Computed values

A surface Ga atom (bonded to 3 O, and to 2 F of the adsorbate; 0.1 Å above the adsorbate-free surface's top heavy atom) beside reacted MoF6 (split into F4Mo (on Ga and O) and 2 × F (on Ga)) on clean β-Ga₂O₃(010) surface (surface coverage 0.73 nm⁻²) was studied in r²SCAN ΔSCF on r²SCAN+rVV10 geometries (remark: its lab check passed, but had no case like this; the surface is metastable, as it has a lower form; its calibration, in a metal, may not carry over; other products may be lower), where its core-level Ga 2p3/2 binding energy (from the vacuum level of the adsorbate-free surface, calibrated to one measured line) equals 1124.08 eV.

A Ga atom (in C4H10Ga; bonded to 2 C, and to N and Ti of the surface) of the adsorbed product of the step GaEt3 → GaEt2* + Et* on pristine TiN(100) (surface coverage 0.86 nm⁻²) was studied in r²SCAN ΔSCF on r²SCAN+rVV10 geometries (remark: its lab check passed, but had no case like this; its calibration, in a metal, may not carry over; the product may have lower forms), where its core-level Ga 2p3/2 binding energy (from the Fermi level, calibrated to one measured line) equals 1116.27 eV.

A surface Ga atom (bonded to 3 N, and to As of the adsorbate; 0.1 Å below the adsorbate-free surface's top heavy atom) beside intact adsorbed AsH3 on pristine GaN(101̄0) (surface coverage 1.01 nm⁻²) was studied in r²SCAN ΔSCF on r²SCAN+rVV10 geometries (remark: its lab check passed, but had no case like this; its calibration, in a metal, may not carry over), where its core-level Ga 2p3/2 binding energy (from the vacuum level of the adsorbate-free surface, calibrated to one measured line) equals 1121.98 eV.

Within r²SCAN ΔSCF on r²SCAN+rVV10 geometries, a surface Ga atom (bonded to 3 As, and to O of the adsorbate; 0.6 Å below the adsorbate-free surface's top heavy atom) beside intact adsorbed acetic acid on pristine In₀.₅Ga₀.₅As(110) (surface coverage 0.69 nm⁻²) (remark: its lab check passed, but had no case like this; the alloy is an ordered stand-in; its calibration, in a metal, may not carry over) is found to have a core-level Ga 2p3/2 binding energy (from the vacuum level of the adsorbate-free surface, calibrated to one measured line) of 1121.93 eV.